* a-SiO2 (4.1 OH/nm²), band of the umbrella of CH3 bonded to Si (3 modes per cell) at the reacting site after the step O-H* + SiMe3Cl → O-SiMe3* + HCl, supercell cross-section 1.5 nm²: DFT (PBEsol) (remark: not checked against measurements; one small patch, and a learned potential made the glass; the product may have lower forms; rough, from few k-points) in-plane IR intensity per cell (x + y) 230 km/mol
* clean Si(111)-2×2 with adatoms, band of the symmetric P-H stretch of PH2 bonded to Si (one mode per cell) at the reacting site after the step PH3(g) → PH2* + H* (at an adatom and the nearest rest atom (bare Si and bare Si)), 1.5 nm² cell: DFT (PBEsol) (remark: not checked against measurements; the product may have lower forms; rough, from few k-points) in-plane IR intensity per cell (x + y) 33 km/mol
* β-Si3N4(0001) (NH2: 6.0 nm⁻², NH: 6.0 nm⁻²), band of the bend of NH bonded to two Si (mixed with the wag of NH2 bonded to Si; torsion of NH2 bonded to Si; the 3rd highest in wavenumber of 3 such; one mode per cell) at the reacting site after the step Mo(CO)6 → Mo(CO)5* + CO, supercell cross-section 1.5 nm²: DFT (PBEsol) (remark: not checked against measurements; the product may have lower forms) out-of-plane IR intensity per cell 2.5 km/mol
* a-Al2O3 (7.2 OH/nm²), band of the symmetric C-H stretch of CH3 bonded to Si (3 modes per cell) at the reacting site after the step O-H* + SiMe3(NMe2) → O-SiMe3* + HNMe2, supercell cross-section 1.1 nm²: DFT (PBEsol) (remark: not checked against measurements; one small patch, and a learned potential made the glass; the product may have lower forms; rough, from few k-points) in-plane IR intensity per cell (x + y) 24 km/mol